Calculated properties

## MoPd4 [I4/m]
r2SCAN results
distance between nearest palladium atoms: 2.72 Å
distance between the nearest molybdenum and palladium atoms: 2.73 Å

## Rb<sub>2</sub>CoS<sub>2</sub> [Ibam]
r²SCAN+rVV10 results
distance between the nearest cobalt and sulfur atoms: 2.32 Å
distance between the nearest rubidium and sulfur atoms: 3.34 Å

## MnAl<sub>2</sub>Se<sub>2</sub>S<sub>2</sub> [C2]
r2SCAN results
distance between the nearest aluminum and sulfur atoms: 2.27 Å
distance between the nearest aluminum and selenium atoms: 2.39 Å
distance between the nearest manganese and sulfur atoms: 2.43 Å

## RaF2 [Fm-3m]
r2SCAN results
distance between the nearest radium and fluorine atoms: 2.77 Å